Computed values

Compound & Case & Functional & Remark & Result \\
\hline
OH_ads → H_ads + O_ads on O-precovered Mo(110), with 8.0 × 10^14 O atoms/cm² already on the surface & surface cell area 1.12 nm² & harmonic transition-state theory on rev-vdW-DF2 & this method missed its lab check on clean surfaces' barriers; the layer rearranges into a higher form than its reference, and a lower one may exist & 200 °C forward rate constant, log10(k/s⁻¹) 2.6; 300 °C forward rate constant, log10(k/s⁻¹) 4.4; 400 °C forward rate constant, log10(k/s⁻¹) 5.7; lg(k_rev/s⁻¹) at 300 °C, site-normalised, unit coverages -1.7 \\
CCHOH* fragmentation step giving CHC* + OH* on an Ru(0001) slab & - & harmonic transition-state theory on optB88-vdW//rev-vdW-DF2 & the same calculation in rev-vdW-DF2 missed its lab check on barriers & 200 °C forward rate constant, log10(k/s⁻¹) 6.7; 300 °C forward rate constant, log10(k/s⁻¹) 7.8; 400 °C forward rate constant, log10(k/s⁻¹) 8.6; lg(k_rev/s⁻¹) at 300 °C, site-normalised, unit coverages 3.0 \\
the reaction cyclo[CCHCHCHCH]* + O* → cyclo[CCCHCHCH]* + OH* on Rh(211) & - & harmonic transition-state theory on optB88-vdW//rev-vdW-DF2 & the same calculation in rev-vdW-DF2 missed its lab check on barriers & log10 k_fwd (s⁻¹ per site, unit coverages) at 200 °C -2.6; log10 k_fwd (s⁻¹ per site, unit coverages) at 300 °C 0.1; log10 k_fwd (s⁻¹ per site, unit coverages) at 400 °C 2.0; lg(k_rev/s⁻¹) at 300 °C, site-normalised, unit coverages 1.2 \\